Computed values

Calculations on a metal with a share of the trapped electrons at interstitial H (charge -1; with two electrons trapped on metals) in amorphous indium gallium zinc oxide with an atomic ratio of In:Ga:Zn = 1:2:1 with LAK on r²SCAN geometries (remark: such values missed their lab check, which had only other elements; a learned potential made the glass; some sites may ionize in a larger cell; most sites include a lasting rearrangement of the glass; most sites are probably less stable than at charge +1) yield an average absolute ¹¹⁵In quadrupole coupling constant C_Q over 27 sites occupied by In of 347 MHz, a lowest absolute value of C_Q(¹¹⁵In) across 27 sites occupied by indium of 206 MHz, a max. absolute ¹¹⁵In QCC (C_Q, 27 In sites) of 532 MHz, a 1σ spread in the magnitude of C_Q(¹¹⁵In) across 27 In sites of 78 MHz, a mean abs(C_Q) of ¹¹⁵In bonded to 3 O (9 sites) of 381 MHz and a mean abs(C_Q) of ¹¹⁵In bonded to 4 O (13 sites) of 324 MHz.
Calculations on the metal atom (of those within 4 Å) whose 1s level changes most at an O vacancy (charge +2) in amorphous indium gallium zinc oxide with an atomic ratio of In:Ga:Zn = 1:1:2 with HSE06 on r²SCAN geometries (remark: such values missed their lab check, which had only other elements; a learned potential made the glass; most sites include a lasting rearrangement of the glass) yield an average absolute ¹¹⁵In quadrupole coupling constant C_Q over 7 sites occupied by In of 316 MHz, a lowest absolute value of C_Q(¹¹⁵In) across 7 sites occupied by indium of 191 MHz, a max. absolute ¹¹⁵In QCC (C_Q, 7 In sites) of 403 MHz and a 1σ spread in the magnitude of C_Q(¹¹⁵In) across 7 In sites of 76 MHz.
With HSE06 on r²SCAN geometries, we obtain for the nearest metal to an H on metal at an O vacancy holding one H (charge -1; with two electrons trapped on metals) in a-InGaZnO₄ at a low density of 5.53 g/cm³ (remark: such values missed their lab check, which had only other elements; a learned potential made the glass; some sites may ionize in a larger cell; some sites aren't minima in HSE06; most sites are probably less stable than at charge +1) an average absolute ¹¹⁵In quadrupole coupling constant C_Q over 4 sites occupied by In of 339 MHz, a lowest absolute value of C_Q(¹¹⁵In) across 4 sites occupied by indium of 226 MHz, a max. absolute ¹¹⁵In QCC (C_Q, 4 In sites) of 623 MHz and a 1σ spread in the magnitude of C_Q(¹¹⁵In) across 4 In sites of 190 MHz.
Calculations on the nearest metal to an H on metal at an O vacancy holding one H (charge +1) in amorphous In2O3 with DFT-r2SCAN (remark: such values missed their lab check, which had only other elements; a learned potential made the glass; some sites include a lasting rearrangement of the glass) yield an average absolute ¹¹⁵In quadrupole coupling constant C_Q over 21 sites occupied by In of 195 MHz, a lowest absolute value of C_Q(¹¹⁵In) across 21 sites occupied by indium of 62 MHz, a max. absolute ¹¹⁵In QCC (C_Q, 21 In sites) of 330 MHz, a 1σ spread in the magnitude of C_Q(¹¹⁵In) across 21 In sites of 77 MHz, a mean ¹¹⁵In abs(C_Q), 8 sites bonded to 4 O and 1 H of 205 MHz and a mean ¹¹⁵In abs(C_Q), 13 sites bonded to 5 O and 1 H of 189 MHz.